{"formula": "ZrTiGe2", "sg": "No. 31", "xc": "PET-OMat-S (machine-learned potential)", "ΔEf [eV/atom]": -0.69}
{"formula": "InGa7N8", "sg": "No. 156", "xc": "PW91", "remark": "doubtful: it includes the strain energy of another functional's geometry", "ΔEf [eV/atom]": -0.49}